DFT results

Within r²SCAN, ScPt2Ag (P4/mmm, no. 123) is found to have a formation energy of -0.81 eV atom⁻¹. BaSr2Au3O6 (C2/m, no. 12) was studied in GGA-PBEsol, where its near-Fermi-level density of states (DOS, window half-width ≈ 0.4 eV) equals 1.084 states/eV per atom, its G_Hill equals 13.21 GPa, its Young's modulus (Voigt–Reuss–Hill average) equals 36.83 GPa, its highest Gamma-point phonon wavenumber of the calculated cell equals 674.9 cm⁻¹, its enthalpy of mixing ΔH_mix from the R-3m end members BaAuO2 and SrAuO2 equals 1.800 meV per atom and its VRH Poisson's ratio equals 0.394.